Simulation summary

Al1 Ga3 S4 Se4 Sr2 (Pm, No. 6) was studied in PBEsol, where its longitudinal wave velocity of the polycrystalline aggregate equals 4.010 km/s, its speed of sound (shear waves, polycrystal) equals 2.328 km/s and its Debye temperature from elastic wave velocities equals 264.6 K.